Relaxed structures from a DFT study of Al(N(CH3)2)F2 adsorbed on Al/Ru-terminated RuAl(110)

They can include metastable forms and reference structures, such as a clean host or a free molecule. Learned potentials proposed many of the starting structures, and made any amorphous part.

A slab (Al33C2F2H6NRu32), relaxed in rev-vdW-DF2 with the first 32 atoms held:
76
Lattice="10.3674 0 0 -3.4558 9.7744 0 0 0 22.5" pbc="T T F"
Ru 0.864 1.222 6
Al 3.456 1.222 6
Ru 6.048 1.222 6
Al 8.639 1.222 6
Al 0 3.665 6
Ru 2.592 3.665 6
Al 5.184 3.665 6
Ru 7.776 3.665 6
Ru -0.864 6.109 6
Al 1.728 6.109 6
Ru 4.32 6.109 6
Al 6.912 6.109 6
Al -1.728 8.553 6
Ru 0.864 8.553 6
Al 3.456 8.553 6
Ru 6.048 8.553 6
Al 0 0 8.116
Ru 2.592 0 8.116
Al 5.184 0 8.116
Ru 7.776 0 8.116
Ru -0.864 2.444 8.116
Al 1.728 2.444 8.116
Ru 4.32 2.444 8.116
Al 6.912 2.444 8.116
Al -1.728 4.887 8.116
Ru 0.864 4.887 8.116
Al 3.456 4.887 8.116
Ru 6.048 4.887 8.116
Ru -2.592 7.331 8.116
Al 0 7.331 8.116
Ru 2.592 7.331 8.116
Al 5.184 7.331 8.116
Ru 0.883 1.215 10.205
Al 3.47 1.243 10.216
Ru 6.062 1.215 10.208
Al 8.649 1.23 10.205
Al 5.169 3.639 10.162
Al -0.005 3.654 10.193
Ru 2.583 3.678 10.209
Ru -0.875 6.093 10.244
Al 1.726 6.13 10.206
Ru 4.319 6.104 10.208
Al 6.928 6.136 10.247
Al -1.742 8.53 10.226
Al 3.444 8.543 10.203
Ru 0.849 8.569 10.212
Ru 6.041 8.552 10.215
Ru 7.773 3.682 10.251
Al -0.005 0.013 12.315
Ru 2.603 0.005 12.28
Al 5.171 0.033 12.344
Ru -0.805 2.427 12.284
Al 1.786 2.434 12.344
Al 6.956 2.415 12.346
Ru 4.374 2.505 12.311
Ru 6.008 4.848 12.283
Ru 0.877 4.864 12.262
Al 0.006 7.319 12.313
Al 5.186 7.297 12.311
Ru 2.589 7.359 12.307
Ru 4.312 9.753 12.279
Al 3.432 4.919 12.357
Al -1.718 4.869 12.458
Ru -2.592 7.402 12.482
F 8.523 4.764 14.431
Al 6.969 5.689 14.495
N 7.674 7.455 14.7
H 5.706 8.26 14.922
H -0.67 6.874 15.041
H -0.981 8.632 15.172
H 7.025 9.44 15.167
C 6.72 8.388 15.331
C -1.394 7.626 15.379
F 6.067 5.279 15.845
H 6.676 8.203 16.419
H -1.52 7.522 16.473

A slab (Al33C2F2H6NRu32), relaxed in rev-vdW-DF2 with the first 32 atoms held:
76
Lattice="10.3674 0 0 -3.4558 9.7744 0 0 0 22.5" pbc="T T F"
Ru 0.864 1.222 6
Al 3.456 1.222 6
Ru 6.048 1.222 6
Al 8.639 1.222 6
Al 0 3.665 6
Ru 2.592 3.665 6
Al 5.184 3.665 6
Ru 7.776 3.665 6
Ru -0.864 6.109 6
Al 1.728 6.109 6
Ru 4.32 6.109 6
Al 6.912 6.109 6
Al -1.728 8.553 6
Ru 0.864 8.553 6
Al 3.456 8.553 6
Ru 6.048 8.553 6
Al 0 0 8.116
Ru 2.592 0 8.116
Al 5.184 0 8.116
Ru 7.776 0 8.116
Ru -0.864 2.444 8.116
Al 1.728 2.444 8.116
Ru 4.32 2.444 8.116
Al 6.912 2.444 8.116
Al -1.728 4.887 8.116
Ru 0.864 4.887 8.116
Al 3.456 4.887 8.116
Ru 6.048 4.887 8.116
Ru -2.592 7.331 8.116
Al 0 7.331 8.116
Ru 2.592 7.331 8.116
Al 5.184 7.331 8.116
Ru 0.851 1.238 10.205
Al 3.447 1.212 10.193
Ru 6.036 1.206 10.244
Al 8.623 1.201 10.225
Al 0.016 3.686 10.216
Ru 2.607 3.661 10.209
Al 5.204 3.671 10.205
Ru 7.796 3.656 10.212
Ru -0.875 6.12 10.208
Al 1.708 6.086 10.163
Ru 4.315 6.106 10.207
Al 6.906 6.095 10.203
Ru 6.05 8.546 10.214
Al -1.723 8.564 10.205
Al 3.476 8.577 10.246
Ru 0.881 8.555 10.251
Ru 2.558 0.049 12.284
Ru 4.295 2.449 12.261
Al 6.899 2.445 12.312
Ru -0.862 2.455 12.28
Al 1.7 2.494 12.345
Al -1.692 4.885 12.344
Ru 6.075 4.893 12.307
Ru 0.905 4.958 12.312
Ru 2.57 7.281 12.283
Al 5.152 7.321 12.31
Ru 7.759 7.315 12.278
Al -0.04 7.362 12.346
Al -3.44 9.773 12.314
Al 3.494 4.875 12.357
Al 5.164 0.005 12.46
Ru 7.845 0.022 12.481
F 1.658 9.632 14.432
Al 3.044 8.471 14.494
N 4.481 9.717 14.699
H 5.884 8.118 14.921
H 6.725 1.663 15.043
H 8.489 1.948 15.162
H 6.572 9.748 15.156
C 5.676 9.12 15.327
C 7.676 1.227 15.376
F 2.956 7.484 15.845
H 5.52 9.024 16.416
H 7.625 1.077 16.47

A slab (Al33C2F2H6NRu32), relaxed in rev-vdW-DF2 with the first 32 atoms held:
76
Lattice="10.3674 0 0 -3.4558 9.7744 0 0 0 22.5" pbc="T T F"
Ru 0.864 1.222 6
Al 3.456 1.222 6
Ru 6.048 1.222 6
Al 8.639 1.222 6
Al 0 3.665 6
Ru 2.592 3.665 6
Al 5.184 3.665 6
Ru 7.776 3.665 6
Ru -0.864 6.109 6
Al 1.728 6.109 6
Ru 4.32 6.109 6
Al 6.912 6.109 6
Al -1.728 8.553 6
Ru 0.864 8.553 6
Al 3.456 8.553 6
Ru 6.048 8.553 6
Al 0 0 8.116
Ru 2.592 0 8.116
Al 5.184 0 8.116
Ru 7.776 0 8.116
Ru -0.864 2.444 8.116
Al 1.728 2.444 8.116
Ru 4.32 2.444 8.116
Al 6.912 2.444 8.116
Al -1.728 4.887 8.116
Ru 0.864 4.887 8.116
Al 3.456 4.887 8.116
Ru 6.048 4.887 8.116
Ru -2.592 7.331 8.116
Al 0 7.331 8.116
Ru 2.592 7.331 8.116
Al 5.184 7.331 8.116
Ru 0.853 1.205 10.244
Al 3.454 1.243 10.205
Ru 6.047 1.216 10.207
Al 8.656 1.25 10.246
Al -0.014 3.642 10.226
Ru 2.576 3.682 10.212
Al 5.172 3.655 10.203
Ru 7.768 3.666 10.215
Ru -0.844 6.102 10.205
Al 1.742 6.131 10.216
Ru 4.334 6.102 10.208
Al 6.921 6.118 10.205
Al -1.734 8.541 10.193
Al 3.44 8.526 10.163
Ru 0.855 8.566 10.209
Ru 6.044 8.569 10.252
Al 1.733 2.432 12.313
Al 6.912 2.41 12.311
Ru 4.316 2.471 12.307
Al -1.734 4.901 12.315
Ru 0.874 4.893 12.28
Al 3.442 4.92 12.344
Ru 6.039 4.867 12.278
Ru -2.534 7.314 12.284
Al 0.057 7.322 12.345
Al 5.226 7.303 12.346
Ru 2.645 7.392 12.312
Ru 4.281 9.737 12.283
Ru -0.85 9.753 12.261
Al 5.161 0.031 12.357
Ru -0.866 2.516 12.482
Al -3.443 9.757 12.46
F 6.8 9.657 14.431
Al 8.699 0.803 14.495
N 9.396 2.573 14.699
H 7.422 3.364 14.921
H 1.053 2 15.045
H 0.736 3.758 15.168
H 8.73 4.554 15.161
C 8.435 3.5 15.328
C 0.325 2.752 15.378
F 7.801 0.391 15.847
H 8.395 3.318 16.417
H 0.2 2.65 16.473

A slab (Al33C2F2H6NRu32), relaxed in rev-vdW-DF2 with the first 32 atoms held:
76
Lattice="10.3674 0 0 -3.4558 9.7744 0 0 0 22.5" pbc="T T F"
Ru 0.864 1.222 6
Al 3.456 1.222 6
Ru 6.048 1.222 6
Al 8.639 1.222 6
Al 0 3.665 6
Ru 2.592 3.665 6
Al 5.184 3.665 6
Ru 7.776 3.665 6
Ru -0.864 6.109 6
Al 1.728 6.109 6
Ru 4.32 6.109 6
Al 6.912 6.109 6
Al -1.728 8.553 6
Ru 0.864 8.553 6
Al 3.456 8.553 6
Ru 6.048 8.553 6
Al 0 0 8.116
Ru 2.592 0 8.116
Al 5.184 0 8.116
Ru 7.776 0 8.116
Ru -0.864 2.444 8.116
Al 1.728 2.444 8.116
Ru 4.32 2.444 8.116
Al 6.912 2.444 8.116
Al -1.728 4.887 8.116
Ru 0.864 4.887 8.116
Al 3.456 4.887 8.116
Ru 6.048 4.887 8.116
Ru -2.592 7.331 8.116
Al 0 7.331 8.116
Ru 2.592 7.331 8.116
Al 5.184 7.331 8.116
Ru 0.855 1.234 10.209
Al 3.441 1.195 10.163
Al 8.634 1.21 10.193
Ru 7.765 3.649 10.243
Al -0.001 3.687 10.205
Ru 2.592 3.66 10.208
Al 5.201 3.693 10.246
Ru -0.879 6.126 10.211
Al 1.716 6.099 10.203
Ru 4.312 6.109 10.215
Al 6.898 6.086 10.226
Ru 0.878 8.546 10.208
Ru 6.068 8.545 10.205
Al -1.713 8.574 10.216
Al 3.466 8.561 10.205
Ru 6.044 1.238 10.251
Ru 2.646 0.061 12.312
Ru -0.849 2.422 12.261
Ru 4.282 2.406 12.283
Al -1.721 4.876 12.311
Ru 0.862 4.915 12.307
Al 3.459 4.853 12.312
Ru -2.581 7.337 12.28
Ru 2.584 7.309 12.278
Al 5.179 7.344 12.315
Al -0.013 7.363 12.344
Al 1.771 9.746 12.346
Al -3.398 9.765 12.345
Ru 4.378 9.757 12.284
Al 1.705 2.475 12.357
Al 6.924 2.425 12.458
Ru 6.048 4.959 12.482
F 6.797 2.319 14.429
Al 5.246 3.25 14.494
N 5.957 5.014 14.7
H 3.992 5.823 14.931
H 7.979 4.423 15.034
H 7.677 6.184 15.164
H 5.313 6.999 15.167
C 5.008 5.949 15.334
C 7.259 5.18 15.373
F 4.345 2.842 15.845
H 4.97 5.766 16.423
H 7.138 5.076 16.468

A slab (Al33C2F2H6NRu32), relaxed in rev-vdW-DF2 with the first 32 atoms held:
76
Lattice="10.3674 0 0 -3.4558 9.7744 0 0 0 22.5" pbc="T T F"
Ru 0.864 1.222 6
Al 3.456 1.222 6
Ru 6.048 1.222 6
Al 8.639 1.222 6
Al 0 3.665 6
Ru 2.592 3.665 6
Al 5.184 3.665 6
Ru 7.776 3.665 6
Ru -0.864 6.109 6
Al 1.728 6.109 6
Ru 4.32 6.109 6
Al 6.912 6.109 6
Al -1.728 8.553 6
Ru 0.864 8.553 6
Al 3.456 8.553 6
Ru 6.048 8.553 6
Al 0 0 8.116
Ru 2.592 0 8.116
Al 5.184 0 8.116
Ru 7.776 0 8.116
Ru -0.864 2.444 8.116
Al 1.728 2.444 8.116
Ru 4.32 2.444 8.116
Al 6.912 2.444 8.116
Al -1.728 4.887 8.116
Ru 0.864 4.887 8.116
Al 3.456 4.887 8.116
Ru 6.048 4.887 8.116
Ru -2.592 7.331 8.116
Al 0 7.331 8.116
Ru 2.592 7.331 8.116
Al 5.184 7.331 8.116
Ru 0.843 1.23 10.211
Al 3.435 1.216 10.205
Ru 6.032 1.226 10.209
Al 8.624 1.2 10.216
Ru 7.789 3.649 10.205
Al 0.018 3.687 10.226
Ru 2.604 3.681 10.244
Al 5.193 3.675 10.193
Ru -0.866 6.116 10.215
Al 1.707 6.083 10.246
Al 6.907 6.097 10.205
Ru 6.059 8.541 10.208
Al -1.722 8.567 10.203
Ru 0.869 8.554 10.208
Al 3.476 8.576 10.163
Ru 4.303 6.107 10.251
Al 10.333 0.001 12.344
Al 1.741 2.441 12.312
Ru 4.345 2.438 12.26
Al 6.939 2.393 12.344
Ru 9.502 2.431 12.279
Ru 6.084 4.838 12.284
Al 8.626 4.887 12.316
Ru -2.575 7.345 12.278
Al 0.032 7.339 12.312
Al 5.224 7.3 12.345
Ru 2.613 7.38 12.282
Ru 4.28 9.704 12.312
Ru -0.891 9.768 12.308
Al 5.147 0.011 12.357
Ru 0.797 4.862 12.483
Al 3.478 4.882 12.46
F 3.537 5.046 14.431
Al 2.139 6.193 14.494
N 0.72 4.927 14.701
H -0.713 6.497 14.932
H 1.962 3.226 15.033
H 0.204 2.914 15.171
H -1.366 4.853 15.169
C -0.483 5.499 15.336
C 1.007 3.647 15.375
F 2.214 7.18 15.845
H -0.324 5.598 16.425
H 1.068 3.798 16.469
